r2SCAN+U run on Co2Na3O6Pd (C2, no. 5) finished: magnetic moment = 0.00 μB per atom
r²SCAN run on Ba3Ge2 (P4/mbm, no. 127) finished: magnetic moment = 0.00 μB per atom
r²SCAN run on La3CoGa2 (C2/c) finished: magnetic moment = 0.00 μB per atom
r²SCAN run on CsPu3O9 (Cmmm) finished: magnetic moment = 0.00 μB per atom
r2SCAN+D3 run on hcp thulium (remark: 4f moments left out) finished: magnetic moment = 0.59 μB per atom; vs measured: saturation moment per atom = 7.14 μB (extrapolated to 0 K)
r2SCAN+rVV10 run on Ca5P2Sb (I4/mcm, no. 140) finished: magnetic moment = 0.00 μB per atom
r²SCAN run on Ga2MgSr2 (P4/mbm, no. 127) finished: magnetic moment = 0.03 μB per atom
r²SCAN run on Ba6Rh2Pd (P-31m) finished: magnetic moment = 0.00 μB per atom
r2SCAN+rVV10 run on Ba8N2S (C2/m, no. 12) finished: magnetic moment = 0.00 μB per atom
r²SCAN run on CoGa6Sr2 (C2/m, no. 12) finished: magnetic moment = 0.00 μB per atom
r²SCAN run on IrLaO6Sc (P-31c, no. 163) finished: magnetic moment = 0.00 μB per atom
r2SCAN+rVV10 run on BaCu (R-3m, no. 166) finished: magnetic moment = 0.00 μB per atom
r²SCAN run on Ca5LaN4 (C2/m, no. 12) finished: magnetic moment = 0.00 μB per atom
r²SCAN run on Ba3LaO4 (Pmn21) finished: magnetic moment = 0.00 μB per atom
r²SCAN run on NaLi2Cu2O4 (C2/m) finished: magnetic moment = 0.00 μB per atom
r2SCAN+rVV10 run on Y5Te2 (C2/c) finished: magnetic moment = 0.00 μB per atom
r²SCAN run on NPSc3 (Cmcm, no. 63) finished: magnetic moment = 0.00 μB per atom
r²SCAN run on Y4Ga3Sn (Imm2) finished: magnetic moment = 0.02 μB per atom
r2SCAN+rVV10 run on FeSe3V (P21, no. 4) finished: magnetic moment = 0.00 μB per atom
r²SCAN run on La4MnZn (C2/m, no. 12) finished: magnetic moment = 0.00 μB per atom
r2SCAN+rVV10 run on Ba6N2P (C2/m, no. 12) finished: magnetic moment = 0.00 μB per atom
r2SCAN+U run on Ti2O3 (titanium sesquioxide) (C2/c, no. 15) finished: magnetic moment = 0.00 μB per atom
r2SCAN+rVV10 run on AsN4Sr8 (F-43m, no. 216) finished: magnetic moment = 0.00 μB per atom
r²SCAN run on In3RuY4 (P4/mmm, no. 123) finished: magnetic moment = 0.00 μB per atom